Calculated properties

Q: What does ωB97X-D3(BJ) give for gaseous RhF2(NH2) (name: amidodifluororhodium) (remark: a ground state's spin is unsure)?
A: The Rh–F distance (center to ligand) is 1.885 angstrom, the Rh–N interatomic distance is 1.833 angstrom, the angle between two Rh–F bonds is 176 ° and the θ_F-Rh-N is 92 °.

Q: What does ωB97X-D3(BJ) give for gaseous RhF2Cl⁻ (doublet, anion of: chlorodifluororhodium) (remark: a ground state's spin is unsure)?
A: The Rh–F distance (center to ligand) is 1.921 angstrom, the Rh–Cl interatomic distance is 2.268 angstrom, the θ_Cl-Rh-F is 95 ° and the angle between two Rh–F bonds is 170 °.

Task: estimate the PBE0-D3(BJ) result for gaseous RhF4.
Answer: Rh-L bond length (L = F donor atom, central Rh) 1.815 angstrom, IAO partial charge of the central Rh atom 1.78 e and Bader charge on the central Rh 1.97 e

Q: What does ωB97X-D3(BJ) give for the gas-phase ligand-exchange reaction RhF6 + AlCl3 → RhClF5 + AlCl2F?
A: The length of the reacting Rh–F bond in the first reactant is 1.81 angstrom, the Rh-F Mayer BO (reacting bond, reactant 1) is 0.90, the Hirshfeld atomic charge on rhodium in reactant 1 is 1.05 e, the internuclear distance of the reacting Al–Cl bond in the second reactant is 2.07 angstrom, the Mayer's bond order for the reacting aluminum-chlorine bond in the second-listed reactant is 1.27 and the q(Al) (Hirshfeld, second reactant) is 0.54 e.